Computed values

GGA-PBEsol run on rock-salt ThN (space group Fm-3m), (001) surface, 10.2 Å film finished: density of states within about 0.2 eV of the Fermi level = 0.574 states/eV per atom
r2SCAN+D3(BJ) run on Ba3PbO4 (space group P4mm) finished: volume = 19.5 Å³ per atom
TASK run on Y3Zn2Ga (space group P4/mmm), (110) surface, 9.9 Å film finished: density of states within about 0.2 eV of the Fermi level = 0.819 states/eV per atom
r2SCAN+rVV10 run on Lu2MoO6 (space group I-42m), (101) surface, 7.7 Å film finished: ionization energy = 6.71 eV
PET-OMAD-S (machine-learned potential) run on ordered Ga0.75Al0.25P0.75As0.25 (space group Pm) finished: shear modulus (Hill average) = 40.91 GPa, Young's modulus (Hill average) = 103.9 GPa, Poisson's ratio (Hill average) = 0.270, Vickers hardness (empirical estimate) = 6.178 GPa, longitudinal speed of sound in a polycrystal = 5.672 km/s, transverse speed of sound in a polycrystal = 3.186 km/s
GGA-PBEsol run on Fe5Al6 (space group Immm), (001) surface, 17.7 Å film finished: mean distance to the nearest neighbour = 2.421 Å, distance between the film's outermost nuclei = 15.96 Å, shortest distance between two atoms = 2.368 Å
r²SCAN run on monoclinic magnesium tungsten oxide, substitutional Ti impurity at the W site (TiW), 1 in 8 (remark: doubtful: two programs disagree under PBEsol) finished: substitution energy = 2.19 eV
r²SCAN run on ordered AlP0.25As0.75 (space group P-4m2), substitutional Si impurity at the P site (SiP), 1 in 4 (remark: doubtful) finished: net spin moment of the cell = 0.275 μB, largest spin moment on one atom = 0.073 μB
HSE run on ordered WGe0.5Si1.5 (space group P21/m), neutral W vacancy defect (VW) (next to 2 Ge and 8 Si), 24-atom cell, from the pure elements (remark: doubtful: it includes the strain energy of another functional's geometry) finished: formation energy = 3.11 eV
HSEsol run on HfPdCu (space group I4mm), (110) surface, 9.5 Å film finished: calculated band gap = 0.00 eV
MS-PBEl run on V4GaPb (space group P4/mmm) finished: volume = 15.2 Å³ per atom
mBEEF run on Mg9AgIn2 (space group P4/mmm) finished: density of states within about 0.4 eV of the Fermi level = 0.401 states/eV per atom